DFT results

Task: estimate the HSE06 on r²SCAN geometries result for 3C-SiC (F-43m) with Mn on 3.12% of the Si sites (1.5×10²¹ cm⁻³) (periodic array of neutral dopants, at the undoped r2SCAN lattice, no spin-orbit coupling) (remark: not checked against measurements).
Answer: mean energy of the second-lowest minority-spin Mn d level in the conduction band relative to the VBM 4.30 eV, E<sub>min</sub> − E<sub>VBM</sub> of the second-lowest minority-spin Mn d level in the conduction band 4.20 eV, upper edge of the second-lowest spin-minority Mn d level lying in the CB, above E<sub>VBM</sub> 4.39 eV, occupation of the second-lowest resonant Mn d level in the conduction band, spin-minority channel 0.0 % and manganese fraction of the second-lowest minority-spin Mn d-derived level in the conduction band 68 %